Relaxed structures from a DFT study of interstitial O near the interface of amorphous HfO2 on amorphous InGaZnO4

They can include metastable forms and reference structures, such as a clean host or a free molecule. Learned potentials proposed many of the starting structures, and made any amorphous part.

A periodic cell (Ga20Hf40In20O161Zn20, charge -2), relaxed in r2SCAN:
261
Lattice="11 0 0 0 11 0 0 0 26.3517" pbc="T T T"
O 7.877 1.019 0.046
O 6.06 8.38 0.086
In 1.715 9.312 0.243
O 5.156 0.089 0.474
O 4.37 5.712 0.454
Ga 0.872 4.344 0.729
O 3.431 8.268 0.688
In 9.512 2.17 0.893
O 10.362 5.597 0.9
Zn 5.205 2.026 1.018
O 0.193 7.97 1.123
O 7.594 9.777 1.532
Zn 6.968 7.506 1.604
O 7.168 5.428 1.713
In 4.821 9.584 1.839
O 0.732 10.304 1.838
In 1.86 1.05 1.943
In 9.676 9.599 1.855
O 0.754 2.865 2.008
O 1.831 5.39 1.98
Zn 7.252 0.608 2.056
O 3.643 2.155 2.223
In 3.625 6.61 2.235
O 6.637 2.453 2.312
Ga 8.98 5.525 2.254
O 8.779 7.476 2.302
Ga 0.631 6.778 2.477
O 9.262 0.835 2.606
O 9.21 3.665 2.662
O 5.353 7.771 2.787
Zn 2.929 3.778 2.918
O 3.173 10.445 2.852
Zn 6.164 4.225 2.953
O 1.953 7.845 3.132
O 5.814 10.902 3.377
O 4.464 4.91 3.463
O 10.434 5.943 3.643
Ga 1.563 9.63 3.594
Zn 4.177 0.927 3.764
Zn 8.087 2.481 3.841
In 0.079 3.861 3.815
O 10.319 9.334 3.915
O 1.197 0.644 4.097
O 7.634 6.06 4.539
In 9.104 7.654 4.52
In 10.161 0.421 4.61
O 1.969 4.058 4.585
In 5.769 7.272 4.782
O 3.646 6.883 4.944
Ga 6.792 10.462 4.851
O 6.687 3.366 4.96
O 7.281 8.74 4.967
O 8.109 0.806 5.155
O 10.204 2.656 5.228
O 3.661 1.759 5.41
O 2.019 9.465 5.438
In 3.604 4.877 5.573
Ga 7.221 4.862 5.887
In 1.962 0.634 6.147
Zn 5.342 2.239 6.087
Ga 2.966 8.063 6.141
O 5.869 0.191 6.27
O 5.597 5.661 6.298
O 9.918 7.559 6.441
O 10.926 10.796 6.5
O 4.738 8.554 6.671
Zn 0.358 8.847 6.836
Ga 7.714 1.131 7.036
Ga 10.646 3.103 6.978
O 0.07 4.829 7.407
O 8.32 4.94 7.353
O 1.813 7.477 7.424
Ga 4.785 10.238 7.457
O 0.983 1.959 7.646
O 6.468 2.4 7.636
O 3.238 4.519 7.576
Ga 9.737 6.149 7.579
Zn 5.481 7.025 7.7
O 9.179 2.247 7.774
O 3.028 10.673 7.761
O 8.423 10.658 7.834
Zn 1.716 5.656 8.159
In 10.315 0.422 8.479
O 7.141 7.342 8.602
O 0.511 9.603 8.845
O 5.762 10.57 8.936
In 7.827 3.569 8.956
In 7.448 9.304 9.07
Zn 1.99 2.218 9.235
O 4.452 6.45 9.194
Ga 4.152 4.527 9.277
O 10.129 6.771 9.271
Ga 2.327 9.897 9.407
Zn 5.508 1.463 9.473
O 3.915 2.662 9.531
O 6.054 4.491 9.973
O 3.811 8.96 9.983
O 2.389 5.395 10.127
Ga 10.719 8.448 10.082
O 7.21 2.009 10.245
O 2.159 0.441 10.349
O 10.162 1.181 10.412
O 9.063 9.609 10.375
In 6.275 6.617 10.473
Ga 3.186 7.178 10.518
O 9.02 4.138 10.614
O 1.559 8.108 10.841
Ga 9.654 5.923 10.934
O 1.42 2.769 11.029
O 6.488 8.786 10.997
Ga 4.949 9.848 11.222
In 8.37 0.647 11.287
O 5.076 0.681 11.322
Zn 0.645 0.638 11.598
In 3.415 1.857 11.614
Zn 6.848 3.42 11.702
Ga 1.759 4.442 11.726
O 7.973 6.38 11.652
O 10.184 7.677 11.659
O 4.559 6.759 11.812
O 0.017 5.17 12.009
O 3.59 3.948 12.107
In 8.34 8.546 12.278
In 9.892 3.254 12.409
O 0.393 9.94 12.576
Ga 0.864 8.137 12.73
O 7.981 2.196 12.851
Ga 4.51 5.289 12.871
O 4.39 9.447 12.935
O 7.828 10.547 12.942
O 10.794 1.562 13.234
O 6.223 4.548 13.186
O 2.697 1.031 13.387
O 2.08 6.698 13.36
O 1.334 3.9 13.647
Zn 7.808 5.857 13.731
Zn 5.679 8.43 13.807
O 7.37 7.724 13.902
Zn 10.395 10.561 14.007
O 9.415 4.601 14.051
O 10.693 7.557 14.074
Zn 3.25 10.325 14.188
Hf 0.267 5.72 14.263
Hf 7.399 0.922 14.534
Hf 1.429 2.122 14.476
O 4.311 5.552 14.707
O 2.013 8.894 14.852
O 5.641 2.241 15.026
Hf 3.045 7.187 15.245
O 8.966 10.835 15.27
Hf 5.684 4.223 15.362
O 4.804 8.212 15.535
O 0.646 0.251 15.563
O 8.412 2.289 15.711
O 7.361 5.167 15.723
O 6.101 10.808 15.736
O 1.713 5.696 15.848
O 2.874 2.6 15.907
O 0.077 2.743 15.972
O 10.232 5.889 16.09
O 3.323 10.785 16.134
Hf 9.188 4.19 16.21
Hf 9.948 1.087 16.529
Hf 4.546 1.253 16.517
Hf 1.367 9.661 16.69
O 7.576 7.794 16.915
Hf 6.03 9.078 16.981
O 2.486 7.784 17.204
O 10.876 8.198 17.185
O 5.393 4.248 17.326
Hf 1.768 3.242 17.545
Hf 0.671 6.359 17.489
O 10.936 4.231 17.767
O 10.297 10.514 17.794
O 5.891 1.464 18.045
O 8.319 4.505 18.01
Hf 6.798 6.046 18.103
O 5.217 7.449 18.069
Hf 9.05 8.624 18.11
O 9.319 1.87 18.317
O 3.488 2.227 18.319
O 7.585 10.043 18.315
O 2.173 10.168 18.417
O 2.158 5.058 18.609
O 4.955 9.978 18.567
O 1.027 1.821 18.692
Hf 3.561 8.448 19.018
Hf 5.245 3.2 19.154
O 8.166 7.088 19.235
Hf 9.803 3.654 19.316
O 10.62 6.11 19.364
Hf 6.304 0.208 19.691
Hf 9.842 0.324 19.652
Hf 2.61 0.752 19.695
O 5.87 5.232 19.707
O 1.7 7.689 19.731
O 10.009 8.994 19.941
O 6.865 2.476 20.189
O 4.596 1.227 20.406
Hf 1.392 5.683 20.393
O 8.683 4.696 20.6
O 8.151 0.008 20.711
O 0.6 0.11 20.679
O 0.423 3.965 20.749
O 4.283 7.557 20.708
O 3.011 9.858 20.653
O 9.75 2.08 20.789
O 4.181 3.796 20.803
Hf 9.272 6.607 20.939
Hf 0.844 9.048 21.039
O 2.301 1.958 21.376
O 6.005 9.91 21.473
Hf 4.679 5.686 21.579
Hf 7.489 3.537 21.757
O 0.163 6.999 21.782
Hf 0.42 2.191 21.89
O 7.926 7.794 21.859
O 2.55 5.883 22.011
Hf 4.129 2.294 22.324
O 6.512 5.21 22.303
Hf 4.206 9.188 22.276
Hf 7.923 9.747 22.34
O 2.098 8.641 22.634
O 10.082 9.54 22.561
O 4.026 0.192 22.856
O 6.151 2.386 22.898
O 8.954 5.636 22.906
O 5.105 7.375 23.137
O 4.161 4.256 23.223
O 8.689 2.899 23.262
O 0.639 0.78 23.478
O 0.393 3.363 23.54
Hf 1.529 6.923 23.463
Hf 7.244 6.725 23.588
O 8.511 0.129 23.956
O 7.292 8.765 24.094
O 3.255 2.098 24.304
Hf 9.691 4.392 24.359
Hf 10.385 10.406 24.363
O 3.948 9.244 24.54
O 6.109 0.284 24.58
Hf 7.309 1.962 24.582
O 0.087 5.998 24.628
O 2.949 6.301 24.715
Hf 4.108 0.22 24.882
O 5.89 5.804 24.906
O 0.596 8.617 24.892
Hf 1.198 2.042 25.03
Hf 4.004 4.329 25.184
O 8.463 6.351 25.297
Hf 4.569 7.388 25.343
O 8.243 3.574 25.638
O 5.565 3.048 25.743
Hf 7.257 10 25.783
O 10.764 0.805 25.916
O 10.746 3.339 25.946
Hf 10.14 7.266 25.88
O 9.288 9.258 25.907
O 2.26 3.671 26.026
O 2.362 0.383 26.126
Zn 6.848 4.801 26.273

A periodic cell (Ga20Hf40In20O161Zn20, charge -1, net moment 1 μB), relaxed in r2SCAN:
261
Lattice="11 0 0 0 11 0 0 0 26.3517" pbc="T T T"
O 7.897 1.039 0.045
O 6.071 8.396 0.087
In 1.718 9.327 0.247
O 4.373 5.725 0.449
O 5.173 0.101 0.474
Ga 0.868 4.354 0.725
O 3.439 8.283 0.682
In 9.543 2.162 0.91
O 10.368 5.61 0.896
Zn 5.221 2.04 1.016
O 0.198 7.982 1.126
O 7.617 9.789 1.527
Zn 6.982 7.52 1.606
O 7.179 5.439 1.711
In 4.832 9.593 1.834
In 1.872 1.062 1.935
In 9.686 9.589 1.878
O 0.737 10.314 1.851
O 0.743 2.863 1.995
O 1.838 5.393 1.979
Zn 7.266 0.614 2.058
O 3.651 2.172 2.214
In 3.636 6.62 2.231
O 6.639 2.45 2.333
Ga 8.991 5.536 2.258
O 8.786 7.483 2.323
Ga 0.642 6.785 2.479
O 9.266 0.848 2.636
O 9.219 3.676 2.664
O 5.362 7.779 2.787
O 3.185 10.47 2.837
Zn 2.94 3.795 2.905
Zn 6.19 4.228 2.952
O 1.969 7.852 3.13
O 5.832 10.896 3.383
O 4.488 4.911 3.461
Ga 1.592 9.64 3.59
Zn 4.206 0.948 3.746
O 10.451 5.95 3.651
In 0.087 3.857 3.815
Zn 8.118 2.473 3.852
O 10.33 9.327 3.939
O 1.197 0.662 4.105
O 7.657 6.048 4.55
In 10.179 0.402 4.639
O 1.979 4.053 4.578
In 9.128 7.639 4.555
In 5.786 7.255 4.774
Ga 6.814 10.444 4.849
O 3.66 6.872 4.943
O 6.73 3.351 4.989
O 7.295 8.723 4.982
O 8.138 0.775 5.185
O 10.205 2.666 5.242
O 3.696 1.775 5.4
O 2.086 9.502 5.417
In 3.628 4.859 5.554
Ga 7.25 4.86 5.906
In 1.987 0.652 6.121
Zn 5.381 2.233 6.08
Ga 2.975 8.07 6.115
O 5.907 0.176 6.283
O 5.613 5.648 6.302
O 9.899 7.554 6.507
O 10.964 10.751 6.544
O 4.746 8.54 6.676
Zn 0.347 8.821 6.917
Ga 10.634 3.124 6.991
Ga 7.728 1.102 7.054
O 8.323 4.939 7.395
O 1.824 7.503 7.417
Ga 4.818 10.221 7.445
O 0.045 4.844 7.478
O 0.983 1.965 7.627
O 3.241 4.52 7.559
O 6.468 2.357 7.668
Ga 9.713 6.176 7.686
Zn 5.49 7.015 7.698
O 3.069 10.719 7.737
O 9.186 2.231 7.785
O 8.438 10.652 7.903
Zn 1.721 5.667 8.119
In 10.343 0.418 8.492
O 7.156 7.308 8.614
In 7.826 3.545 8.965
O 0.525 9.57 8.97
O 5.75 10.511 8.968
In 7.475 9.261 9.09
Zn 2.006 2.235 9.196
Ga 4.163 4.522 9.241
O 4.452 6.451 9.201
Ga 2.347 9.963 9.323
O 10.138 6.82 9.383
Zn 5.511 1.44 9.453
O 3.916 2.659 9.527
O 6.04 4.462 9.956
O 3.717 8.935 9.979
O 2.386 5.391 10.088
O 2.173 0.458 10.331
O 7.199 1.993 10.265
Ga 10.775 8.474 10.326
O 10.138 1.15 10.43
In 6.248 6.574 10.468
Ga 3.16 7.159 10.539
O 9.053 9.553 10.465
O 9.05 4.113 10.603
O 1.386 2.747 10.991
Ga 9.628 5.895 10.975
O 6.436 8.748 10.991
O 1.535 7.992 11.083
Ga 4.907 9.835 11.173
In 8.343 0.611 11.292
O 5.065 0.661 11.313
Zn 0.657 0.634 11.576
In 3.41 1.848 11.595
Ga 1.746 4.418 11.631
Zn 6.803 3.368 11.708
O 7.912 6.299 11.666
O 4.531 6.728 11.837
O 10.052 7.611 11.829
O 0.053 5.153 12.001
O 3.538 3.935 12.107
In 8.218 8.529 12.307
In 9.886 3.206 12.368
O 0.334 9.919 12.533
O 7.968 2.166 12.859
Ga 4.475 5.251 12.89
O 4.305 9.395 12.876
Ga 1.139 8.271 12.966
O 7.78 10.534 12.96
O 10.792 1.539 13.22
O 6.171 4.478 13.181
O 2.691 0.993 13.356
O 2.11 6.621 13.476
O 1.32 3.833 13.652
Zn 7.786 5.802 13.695
Zn 5.575 8.333 13.735
O 10.613 7.511 13.854
O 7.276 7.663 13.911
Zn 10.315 10.624 13.934
O 9.456 4.563 14.002
Hf 0.364 5.58 14.212
Zn 3.305 10.316 14.198
Hf 7.367 0.927 14.542
Hf 1.436 2.047 14.49
O 4.328 5.528 14.737
O 1.945 8.83 14.747
O 5.615 2.214 15.057
Hf 3.071 7.125 15.309
O 8.938 10.843 15.266
Hf 5.705 4.195 15.376
O 0.618 0.234 15.521
O 4.768 8.223 15.512
O 7.392 5.138 15.644
O 8.395 2.305 15.705
O 6.057 10.797 15.734
O 2.868 2.561 15.901
O 1.744 5.604 15.887
O 0.071 2.735 15.958
O 10.282 5.907 15.973
O 3.266 10.745 16.103
Hf 9.203 4.202 16.171
Hf 9.931 1.099 16.517
Hf 4.528 1.209 16.537
Hf 1.325 9.682 16.701
O 7.568 7.779 16.918
Hf 6.027 9.069 16.967
O 10.836 8.196 17.127
O 2.439 7.81 17.178
O 5.429 4.291 17.338
Hf 1.768 3.275 17.523
Hf 0.644 6.358 17.474
O 10.917 4.265 17.722
O 10.329 10.529 17.771
O 5.889 1.485 18.034
O 8.33 4.548 17.967
Hf 6.791 6.057 18.13
O 5.19 7.463 18.05
Hf 9.037 8.633 18.115
O 9.31 1.88 18.301
O 3.483 2.244 18.308
O 7.575 10.048 18.285
O 2.141 10.204 18.402
O 4.938 10.012 18.521
O 2.144 5.079 18.602
O 1.016 1.878 18.692
Hf 3.553 8.476 19.024
Hf 5.242 3.215 19.158
Hf 9.804 3.668 19.295
O 10.614 6.143 19.337
O 8.156 7.116 19.251
Hf 9.853 0.343 19.643
Hf 6.303 0.228 19.684
Hf 2.6 0.787 19.701
O 5.862 5.26 19.72
O 1.696 7.721 19.721
O 10.016 9.035 19.917
O 6.862 2.493 20.185
O 4.593 1.246 20.394
Hf 1.39 5.714 20.388
O 8.668 4.705 20.56
O 3.02 9.888 20.634
O 8.155 0.02 20.688
O 0.608 0.137 20.671
O 0.404 4.002 20.735
O 4.281 7.583 20.695
O 9.752 2.1 20.771
O 4.182 3.812 20.802
Hf 9.271 6.605 20.942
Hf 0.836 9.074 21.042
O 2.299 1.99 21.375
O 6.01 9.928 21.452
Hf 4.679 5.706 21.586
Hf 7.501 3.553 21.76
O 0.162 7.018 21.768
Hf 0.415 2.223 21.889
O 7.946 7.81 21.86
O 2.549 5.904 22.002
Hf 4.135 2.316 22.329
O 6.514 5.222 22.3
Hf 4.21 9.209 22.273
Hf 7.928 9.765 22.334
O 10.096 9.56 22.545
O 2.104 8.662 22.62
O 4.035 0.212 22.851
O 6.16 2.407 22.895
O 8.952 5.625 22.88
O 5.109 7.389 23.122
O 4.162 4.276 23.222
O 8.709 2.899 23.251
O 0.636 0.805 23.467
O 0.407 3.389 23.536
Hf 1.535 6.944 23.463
Hf 7.247 6.74 23.582
O 8.52 0.138 23.949
O 7.284 8.784 24.082
O 3.262 2.113 24.303
Hf 9.693 4.407 24.356
Hf 10.393 10.419 24.359
O 3.963 9.261 24.528
O 6.12 0.305 24.58
Hf 7.323 1.98 24.581
O 0.091 6.014 24.615
O 2.955 6.323 24.709
Hf 4.121 0.236 24.882
O 5.896 5.828 24.904
O 0.609 8.628 24.887
Hf 1.205 2.055 25.023
Hf 4.004 4.345 25.186
O 8.479 6.37 25.273
Hf 4.577 7.408 25.34
O 8.234 3.604 25.614
O 5.567 3.067 25.745
Hf 7.27 10.015 25.779
O 10.782 0.805 25.914
O 10.741 3.342 25.939
Hf 10.15 7.281 25.873
O 9.296 9.264 25.892
O 2.258 3.688 26.02
O 2.374 0.393 26.124
Zn 6.844 4.815 26.272

A periodic cell (Ga20Hf40In20O161Zn20, charge +1, net moment 1 μB), relaxed in r2SCAN:
261
Lattice="11 0 0 0 11 0 0 0 26.3517" pbc="T T T"
O 7.881 1.046 0.065
O 6.05 8.403 0.105
In 1.719 9.315 0.238
O 4.378 5.711 0.445
O 5.178 0.093 0.472
Ga 0.87 4.341 0.712
O 3.433 8.271 0.676
In 9.546 2.158 0.894
O 10.377 5.601 0.894
Zn 5.224 2.029 0.996
O 0.203 7.966 1.124
O 7.625 9.777 1.537
Zn 6.977 7.512 1.594
O 7.182 5.438 1.681
In 4.83 9.573 1.823
In 1.878 1.045 1.901
In 9.69 9.557 1.862
O 0.735 10.299 1.852
O 0.737 2.842 1.978
O 1.838 5.365 1.988
Zn 7.262 0.603 2.058
O 3.648 2.16 2.194
Ga 8.991 5.52 2.24
In 3.63 6.607 2.207
O 8.78 7.461 2.319
O 6.602 2.425 2.372
Ga 0.644 6.768 2.474
O 9.246 0.866 2.648
O 9.213 3.669 2.642
O 5.354 7.752 2.784
O 3.191 10.453 2.842
Zn 2.932 3.781 2.885
Zn 6.173 4.225 2.854
O 1.978 7.827 3.133
O 5.838 10.863 3.39
O 4.503 4.879 3.458
Ga 1.598 9.617 3.568
Zn 4.231 0.952 3.707
O 10.454 5.937 3.652
Zn 8.119 2.467 3.837
In 0.089 3.846 3.784
O 10.322 9.3 3.934
O 1.201 0.64 4.085
O 7.663 5.993 4.541
In 9.118 7.608 4.53
In 10.172 0.389 4.586
O 1.978 4 4.583
In 5.784 7.184 4.745
Ga 6.824 10.384 4.835
O 3.663 6.807 4.947
O 7.281 8.658 5.006
O 6.783 3.267 5.067
O 8.153 0.688 5.22
O 10.184 2.657 5.207
O 3.726 1.76 5.381
O 2.024 9.436 5.43
In 3.656 4.784 5.526
Ga 7.264 4.82 5.902
In 1.991 0.664 6.057
Zn 5.411 2.185 6.066
Ga 2.97 8.011 6.095
O 5.945 0.11 6.309
O 5.628 5.601 6.317
O 9.892 7.54 6.505
O 10.942 10.757 6.498
O 4.727 8.484 6.689
Zn 0.365 8.815 6.765
Ga 10.613 3.097 6.943
Ga 7.709 1.02 7.053
O 8.308 4.932 7.43
O 1.821 7.458 7.415
Ga 4.824 10.165 7.423
O 3.263 4.447 7.547
O 0.027 4.805 7.478
O 0.974 1.952 7.594
Ga 9.723 6.149 7.65
O 6.439 2.259 7.716
Zn 5.526 6.982 7.691
O 3.089 10.746 7.662
O 9.169 2.202 7.761
Zn 1.735 5.602 8.011
O 8.409 10.646 8.064
In 10.36 0.421 8.418
O 7.155 7.294 8.68
In 7.794 3.471 8.928
O 0.504 9.555 8.878
O 5.675 10.403 9.018
Zn 2.061 2.249 9.113
Ga 4.203 4.484 9.206
O 4.487 6.397 9.209
In 7.478 9.227 9.195
Ga 2.3 9.991 9.178
Zn 5.5 1.359 9.445
O 10.176 6.757 9.407
O 3.95 2.639 9.537
O 3.574 8.858 9.859
O 6.085 4.469 9.975
O 2.346 5.358 10.023
O 2.199 0.457 10.244
Ga 10.81 8.415 10.187
O 7.133 1.978 10.3
O 10.091 0.986 10.391
Ga 3.094 7.087 10.385
In 6.291 6.541 10.508
O 8.983 4.001 10.646
O 9.14 9.184 10.62
Ga 9.614 5.719 10.844
O 1.349 2.733 10.91
O 1.399 7.872 11.034
Ga 4.723 9.797 11.031
O 6.291 8.728 11.056
O 5.009 0.562 11.335
In 8.326 0.683 11.342
Zn 0.678 0.709 11.484
In 3.406 1.83 11.568
Ga 1.693 4.402 11.558
O 8.136 6.488 11.632
Zn 6.834 3.38 11.706
O 4.447 6.718 11.832
O 3.503 3.93 12.036
O 0.026 5.258 11.959
In 8.044 8.612 12.417
In 9.896 3.216 12.48
O 0.599 10.017 12.505
O 3.678 9.24 12.658
Ga 1.717 8.582 12.813
O 8.017 2.207 12.874
Ga 4.474 5.186 12.851
O 7.678 10.601 12.944
O 6.203 4.547 13.112
O 10.127 8.105 13.061
O 10.893 1.553 13.179
O 2.833 1.05 13.405
Zn 5.147 8.057 13.35
O 1.312 3.866 13.554
O 1.893 6.806 13.558
Zn 7.815 5.875 13.731
O 6.912 7.602 13.772
O 9.863 7.074 13.852
Zn 10.558 10.651 13.939
O 9.472 4.56 14.032
Hf 0.401 5.538 14.243
Zn 3.372 10.357 14.29
Hf 1.532 2.087 14.493
Hf 7.454 0.973 14.583
O 4.274 5.58 14.665
O 1.9 8.915 14.839
O 5.717 2.308 15.035
O 9.114 10.921 15.182
O 4.631 8.329 15.251
Hf 5.695 4.281 15.368
Hf 2.985 7.155 15.368
O 0.777 0.325 15.536
O 7.391 5.216 15.626
O 8.476 2.341 15.728
O 6.186 10.864 15.735
O 2.943 2.665 15.859
O 0.145 2.818 15.899
O 1.744 5.552 15.908
O 10.298 5.948 15.964
O 3.51 10.772 16.149
Hf 9.199 4.242 16.211
Hf 10.053 1.17 16.524
Hf 4.607 1.351 16.538
Hf 5.815 9.079 16.747
Hf 1.263 9.703 16.776
O 7.486 8.067 16.911
O 2.367 7.824 17.192
O 10.79 8.221 17.151
O 5.416 4.27 17.303
Hf 1.811 3.366 17.498
Hf 0.611 6.379 17.519
O 10.905 4.297 17.697
O 5.046 7.393 17.819
O 10.482 10.588 17.759
O 8.296 4.625 17.953
O 5.9 1.478 18.059
Hf 6.734 6.121 18.137
Hf 9.02 8.737 18.141
O 9.369 1.967 18.267
O 3.517 2.309 18.278
O 2.26 10.231 18.365
O 5.146 9.885 18.548
O 7.976 10.406 18.541
O 1.079 1.929 18.605
O 2.124 5.143 18.609
Hf 3.551 8.489 19.034
Hf 5.252 3.23 19.17
O 8.105 7.184 19.199
Hf 9.811 3.754 19.316
O 10.581 6.129 19.333
Hf 9.68 0.399 19.619
Hf 2.586 0.838 19.676
O 5.828 5.308 19.678
O 1.665 7.759 19.715
Hf 6.324 0.236 19.76
O 9.985 8.971 19.954
O 6.87 2.521 20.183
O 4.584 1.27 20.376
Hf 1.375 5.755 20.422
O 8.622 4.772 20.538
O 0.53 0.164 20.597
O 3.021 9.922 20.617
O 9.707 2.172 20.744
O 0.414 4.014 20.723
O 4.28 7.585 20.658
O 4.185 3.827 20.8
O 8.122 0.153 20.909
Hf 9.248 6.67 20.927
Hf 0.789 9.125 21.049
O 2.28 1.992 21.367
O 5.994 9.919 21.458
Hf 4.666 5.718 21.603
Hf 7.533 3.552 21.766
O 0.148 7.012 21.767
Hf 0.388 2.209 21.868
O 7.91 7.821 21.863
O 2.55 5.934 22.012
Hf 4.13 2.328 22.328
O 6.505 5.214 22.282
Hf 4.185 9.227 22.267
Hf 7.907 9.774 22.394
O 2.08 8.688 22.603
O 10.083 9.547 22.564
O 4.035 0.222 22.844
O 6.16 2.422 22.889
O 8.942 5.618 22.864
O 5.085 7.386 23.101
O 4.147 4.284 23.22
O 8.72 2.875 23.259
O 0.62 0.798 23.448
O 0.408 3.38 23.513
Hf 1.525 6.972 23.476
Hf 7.241 6.725 23.571
O 8.517 0.111 24.01
O 7.26 8.758 24.116
O 3.259 2.112 24.298
Hf 9.696 4.402 24.343
Hf 10.399 10.412 24.374
O 3.953 9.263 24.516
O 6.12 0.297 24.572
Hf 7.313 1.98 24.584
O 0.086 6.011 24.604
O 2.943 6.338 24.717
Hf 4.121 0.237 24.876
O 5.883 5.831 24.887
O 0.61 8.616 24.885
Hf 1.202 2.059 24.998
Hf 4.003 4.344 25.187
O 8.476 6.349 25.268
Hf 4.575 7.415 25.324
O 8.239 3.597 25.609
O 5.569 3.061 25.733
Hf 7.269 10.015 25.791
O 10.791 0.803 25.915
O 10.744 3.341 25.92
Hf 10.146 7.265 25.871
O 9.3 9.248 25.907
O 2.26 3.681 26.014
O 2.375 0.379 26.116
Zn 6.865 4.831 26.233
